First-principles data

Calculations on the Mo3Ta (110) surface in Fm-3m (13.4 Å slab) with r2SCAN meta-GGA yield a surface energy per unit area of 3.0 J/m^2.

Calculations on the LaPbPd (10-10) surface in P-62m (6.7 Å slab) with r2SCAN meta-GGA yield a surface energy per unit area of 1.0 J/m^2.

Calculations on the Ba2O6SrW (010) surface in C2/m (9.0 Å slab) with WC (remark: doubtful: it includes the strain energy of another functional's geometry) yield a surface energy per unit area of 1.0 J/m^2.

With SCAN+rVV10, we obtain for the (010) surface of HgZn2SSe2 in Cm (8.0 Å film) (remark: doubtful: it includes the strain energy of another functional's geometry) a surface energy per unit area of 0.4 J/m^2.